Calculated properties

## colquiriite-type LiCaCrF$_{6}$, shear strain of +6.75% between the [1$\bar{1}$00] and [0001] directions
PBEsol results
net spin moment: 0.33 Bohr magnetons per atom